CrFe4Ni (No. 216) by r²SCAN => lowest optical phonon frequency at Γ (imaginary shown as negative) 80.69 cm-1
ZrVAg (No. 129), P = 2.5 GPa by LDA => density of states within about 0.2 eV of the Fermi energy 0.745 states/eV per atom